First-principles data

Sr6SeSTe4 [No. 12] was studied in rMS-RPBEl (remark: doubtful: it includes the strain energy of another functional's geometry), where its E_mix (ref. Sr3SeTe2 and Sr3STe2, both P-3m1) equals 1.031 meV per atom.